Computed values

RPBE//rev-vdW-DF2 predicts that the reaction Ni(Me-amd)2* → Ni(Me-amd)* + Me-amd* on Al/Ni-terminated NiAl(110) precovered with 12.2 Al per nm² (1.64 nm² cell, Me-amd: N,N'-dimethylacetamidinate) (remark: the barrier may be far too high, as the top wasn't joined to the reactant; no saddle, as the path falls straight to the products; further bonds break past the saddle) has an E_max(proposed path) − E(gas-phase reactant) of -1.58 eV. transition-state theory on rev-vdW-DF2//r²SCAN+rVV10 predicts that the etch step *TaO + *F → TaOF(g) (the Ta is an adatom, and takes F from the terrace) on Ta(110) with 0.8 F per nm² on its terrace (1.23 nm² cell) (remark: not checked against measurements; a higher saddle may lie on the way; its electronic state is in doubt; the products lie above the transition state) has a log10 of the barrier-crossing rate constant in s⁻¹ at 25 °C of 7.5, a log10 of the barrier-crossing rate constant in s⁻¹ at 250 °C of 9.6 and a log10 of the barrier-crossing rate constant in s⁻¹ at 600 °C of 10.7. HSE06 on r²SCAN geometries predicts that a Zn atom (bonded to 4 O; 2.31 Å from the defect) at interstitial H (charge +1; as a hydroxyl; nearest metals Zn at 2.3 Å, Zn at 2.5 Å, Zn at 2.8 Å, Ga at 3.1 Å and Zn at 3.1 Å) in amorphous InGaZnO_x (In/Ga/Zn molar ratio 3/1/2) (remark: such values missed their lab check; a learned potential made the glass) has a ⁶⁷Zn NMR quadrupolar coupling parameter C_Q of 43.4 MHz. rev-vdW-DF2//r²SCAN+rVV10 gives the reaction NH2N(CH3)2(g) → NH2* + N(CH3)2* (dissociative adsorption; NH2 goes to the Ga rest atom and N(CH3)2 to the Ga adatom) at an adatom and the nearest rest atom (bare Ga and bare Ga) on clean GaN(0001) 2x2, Ga adatom model (1.05 nm² slab cell) (remark: not checked against measurements) a binding energy before reaction (negative if bound) of -1.38 eV and a reaction energy relative to the separated reactants of -3.15 eV. r²SCAN predicts that a Zn atom (bonded to 4 O; 3.80 Å from the defect) at an O vacancy holding one H (charge +1; as H on metal; the missing O was bonded to 3 In; nearest metals In at 1.9 Å, In at 2.0 Å, In at 2.1 Å, Zn at 3.5 Å and In at 3.5 Å) in amorphous indium zinc oxide with an atomic In:Zn ratio of 5:1 (remark: such values missed their lab check; a learned potential made the glass) has a ⁶⁷Zn NMR quadrupolar coupling parameter C_Q of 14.8 MHz and an electric field gradient asymmetry parameter of 0.24. LAK on r²SCAN geometries predicts that an O atom (bonded to 4 In; 2.75 Å from the defect) at interstitial H (charge +1; as a hydroxyl; nearest metals Zn at 2.6 Å, In at 2.7 Å, In at 3.0 Å, In at 3.0 Å and In at 3.0 Å) in amorphous InGaZnO_x (In/Ga/Zn molar ratio 2/1/1) (remark: such values missed their lab check; a learned potential made the glass; includes a lasting rearrangement of the glass) has a ¹⁷O NMR quadrupolar coupling parameter C_Q of -2.65 MHz. rev-vdW-DF2//r²SCAN+rVV10 predicts that the removal of one surface atom as H2O(g) on rearranged form of bare monoclinic ZrO2(001), after adsorbing 2.8 HBr per nm² (1.07 nm² cell) (remark: not checked against measurements; a rebuilt layer, which a real surface needn't reach; an upper bound) has a removal energy at the easiest site found, with any ligands taken from the surface of 1.81 eV. HSE06-D3(BJ) on r²SCAN+rVV10 geometries predicts that a parallel InS bilayer (GaSe prototype) translating from AbbA BccB to AbbA CaaC stacking (site letters run upward through the stack, cations lowercase and anions uppercase) (remark: not checked against measurements) has a change in the potential step ΔV = V(vacuum above) − V(vacuum below) of -38.6 mV and a switchable 2D sheet polarization (half the size of the change in dipole per area normal to the plane) of 0.171 pC/m. PBEsol ΔSCF on r²SCAN+rVV10 geometries gives a surface Co atom (bonded to 7 Si, and to Cl of the adsorbate; 0.4 Å below the adsorbate-free surface's top heavy atom) beside intact adsorbed MoOCl4 on clean CoSi2(111) surface with Si–Co–Si trilayer termination (coverage 0.91 × 10¹⁴ cm⁻²) (remark: its lab check passed, but had no case like this; partly dissociated, with a bond stretched by over 18%; at best metastable, as a reacted form is lower) an EB(Co 2p3/2) − EB(substrate Co 2p3/2) of -0.25 eV. r²SCAN gives a defect pair of a magnesium substitutional on aluminum and a vacancy on the aluminum sublattice in α-Al2O3 (R-3c, #167) (most stable configuration of each charge state) (remark: the pair may not be bound; the supercell may bias an open shell's anisotropy; not checked against measurements) a lowest principal value of the force dipole tensor at defect charge q = -2, Fermi level at the top of the valence band (positive when it dilates the crystal) of 7.9 eV, a middle eigenvalue of the elastic dipole tensor, charge state -2, EF at the valence band maximum (positive for lattice expansion) of 15.8 eV and a largest principal value of the elastic dipole tensor in charge state -2 with the Fermi level at the VBM (positive for lattice expansion) of 19.8 eV. r²SCAN predicts that a regular near-interface Ge–Ge bond in GeO2/Ge(001) model 2 (0.0 Å into the Ge from interface 1, total charge 0, reaction: Ge-Ge + H2 → Ge-H + H-Ge) (remark: one path at one site in one model; not checked against measurements) has a relative energy of the initial state (zero: separated neutral site and H2 gas molecule) of 0.28 eV, a transition-state energy relative to the isolated neutral site and gas-phase H2 of 2.41 eV and a final-state energy, EFS, with the bare neutral site and H2 in the gas phase as the energy zero of 0.83 eV. HSE06 on r²SCAN geometries gives an O atom (bonded to 3 In and 1 Ga; to 1 In and 2 Ga without the defect; 3.60 Å from the defect) at interstitial H (charge -1; as a hydroxyl; nearest metals Ga at 2.5 Å, In at 2.5 Å, In at 2.7 Å, In at 2.7 Å and In at 2.8 Å) in amorphous In-Ga oxide (In:Ga = 1:1) (remark: such values missed their lab check; a learned potential made the glass; it may ionize in a larger cell; metals trap two of the electrons, and in HSE06 such forms are almost never as stable as charge +1; includes a lasting rearrangement of the glass) a ¹⁷O NMR quadrupolar coupling parameter C_Q of -2.94 MHz.